Crystal, System, Method, Remark, Result
SnO2 (P42/mnm) with Mn on 4.17% of the Sn sites (1.1×10²¹ cm⁻³), "periodic array of neutral dopants, at the undoped r2SCAN lattice, site symmetry mmm", DFT-r2SCAN, not checked against measurements, mean nearest-neighbour distance of manganese 1.946 Å; length of the shortest bond to manganese 1.941 Å; longest first-neighbour distance around the manganese atom 1.955 Å; off-centre displacement of manganese 0.00 Å; total magnetic moment per dopant 3 μ_B; mean radius R1 of the replaced atom's first coordination shell in the dopant-free host 2.064 Å
crystalline SiGe (F-43m) containing 6.25 Mn_Si impurities per hundred Si sites (1.5×10²¹ cm⁻³), "ordered alloy, periodic array of neutral dopants, at the undoped r2SCAN lattice, site symmetry -43m", DFT-r2SCAN, not checked against measurements, mean nearest-neighbour distance of manganese 2.457 Å; off-centre displacement of manganese 0.00 Å; total magnetic moment per dopant 3 μ_B; mean radius R1 of the replaced atom's first coordination shell in the dopant-free host 2.402 Å